crystal & symmetry & system & method & remark & anisotropic component (A∥ − A$_{iso}$)/2 of the ⁹¹Zr hyperfine tensor [MHz] \\
\hline
monoclinic ZrO2 & P21/c & As on O's site, charge 0, spin 1/2, on the O site with 3 Zr at a mean 2.09 Å, about C1 symmetry, nucleus: Zr with 6 O at 2.07 to 2.29 Å and 1 As at 2.53 Å, 2.53 Å from the atom with the most spin & r²SCAN on HSE06 geometries & this charge is never the stable one; the isotropic part lacks core polarization; in a test radical the isotropic part was over 25% off the all-electron value & -8.55 \\